DFT results

1. Cd4 S5 Sn1 (space group I4/mmm): PBEsol elastic constant C33 141.2 GPa, elastic constant C44 29.59 GPa, Poisson's ratio (Hill average) 0.311, longitudinal speed of sound in a polycrystal 4.518 km/s, transverse speed of sound in a polycrystal 2.366 km/s, elastic Debye temperature 288.4 K
2. Nb6 Rh1 W1 (space group I4/mmm): PBEsol elastic constant C33 332.3 GPa, elastic constant C44 75.51 GPa, Poisson's ratio (Hill average) 0.338, longitudinal speed of sound in a polycrystal 5.514 km/s, transverse speed of sound in a polycrystal 2.729 km/s, elastic Debye temperature 356.4 K
3. YPt3P (space group I4mm): PBEsol elastic constant C33 328.5 GPa, elastic constant C44 70.68 GPa, Poisson's ratio (Hill average) 0.337, longitudinal speed of sound in a polycrystal 4.548 km/s, transverse speed of sound in a polycrystal 2.258 km/s, elastic Debye temperature 293.5 K
4. Ca2 Mg1 Rh2 (space group P4/mbm): PBEsol elastic constant C33 103.8 GPa, elastic constant C44 31.93 GPa, Poisson's ratio (Hill average) 0.301, longitudinal speed of sound in a polycrystal 4.662 km/s, transverse speed of sound in a polycrystal 2.487 km/s, elastic Debye temperature 301.1 K